First-principles data

Compound  Symmetry  Case  Method  Remark  Result
Pd2Si  P-62m  randomly placed interstitial O atoms, 3.2 per 100 lattice sites  DFT (PBEsol)  many defects may have changed form on relaxing; a cell changed shape, which a film might not allow  electronic density of states at the Fermi energy, N(EF) 0.24 states/(eV atom)
Ti  P6_3/mmc  randomly distributed B interstitials, c = 6.2/100 per lattice site  DFT (PBEsol)  -  electronic density of states at the Fermi energy, N(EF) 1.0 states/(eV atom)
CuAl intermetallic  C2/m  randomly distributed Cu vacancies, Cu-site fraction 12%, overall site fraction 6.0/100  DFT (PBEsol)  -  electronic density of states at the Fermi energy, N(EF) 0.22 states/(eV atom)
CoSi2 (cobalt silicide)  Fm-3m  freestanding 0.44-nm-thick (100)-oriented thin film, 3 atomic layers, symmetric Si termination  RPBE on rescaled r2SCAN geometries  -  electronic density of states at the Fermi energy, N(EF) 0.561 states/(eV atom)
Al3Sc intermetallic  Pm-3m  randomly distributed Al_Sc substitutional defects, Sc-site fraction 23%, overall site fraction 5.8/100  DFT (PBEsol)  -  electronic density of states at the Fermi energy, N(EF) 0.40 states/(eV atom)
Ta  Im-3m  randomly placed Si atoms on Ta sites, 3.0 per 100 lattice sites  DFT (PBEsol)  -  electronic density of states at the Fermi energy, N(EF) 1.2 states/(eV atom)
Os  P6_3/mmc  freestanding NW (wire axis ∥ [10-10], D = 0.55 nm), 8-atom repeat unit  PBEsol + non-self-consistent spin-orbit coupling on rescaled r2SCAN geometries  functionals differ widely on its moments; its moments gain little, and may vanish with more k-points  electronic density of states at the Fermi energy, N(EF) 1.08 states/(eV atom)
amorphous W36Si24N40 (a-W36Si24N40)  -  rapidly cooled from the liquid state  DFT (PBEsol)  a learned potential made the glass  D(EF) 0.32 states/(eV atom)